DFT results

compound  space group  case  method  result
ordered Cd<sub>0.5</sub>Zn<sub>0.5</sub>GeO<sub>3</sub>  R3, no. 146  neutral vacancy on the germanium sublattice (site 2 of 2), 40-atom cell  WC  calculated largest spacing between adjacent energy levels near the Fermi level 1.462 eV; calculated HOMO-LUMO energy gap ΔE<sub>HL</sub> 0.000 eV
MgCd<sub>2</sub>Se<sub>3</sub>(100) surface  I-4m2, no. 119  4.3 Å film  HSE06@PBE  calculated band gap 2.99 eV